DFT results

## beta-HfMo2O8
HSE06 results
shortest distance from Mo to its first shell of neighbours: 1.661 Å
longest distance from Mo to its first shell of neighbours: 2.024 Å